Simulation summary

Li₂InAlSeS₃ (No. 1), +0.8% biaxial strain in the (001) plane / HSE06 (remark: without LO-TO splitting) / highest zone-center phonon frequency 432 cm⁻¹